## rhombohedral Na3LaSe3 (R-3)
r²SCAN results
volume per atom: 28.9 Å³ per atom

## tetragonal ZnRu5Hf4 (P4/mmm), at 5 GPa
r²SCAN results
volume per atom: 15.8 Å³ per atom

## CoNi2Ag3In6 (Pm)
r²SCAN results
volume per atom: 18.2 Å³ per atom

## tetragonal Au4PdCa5 (P4/mmm)
LDA results
volume per atom: 21.4 Å³ per atom

## monoclinic N (C2/c)
r2SCAN+D3(BJ) results
volume per atom: 19.6 Å³ per atom

## TaRuCu3Pt (Cm), Cm order with 33% unlike pairs
PET-MAD-S 1.6 (machine-learned potential) results
volume per atom: 13.5 Å³ per atom

## tetragonal NiCo2Ta (I-4m2)
GGA-PBEsol results
volume per atom: 11.8 Å³ per atom

## monoclinic TaLaBa2O6 (C2/m)
GGA-PBEsol results
volume per atom: 15.8 Å³ per atom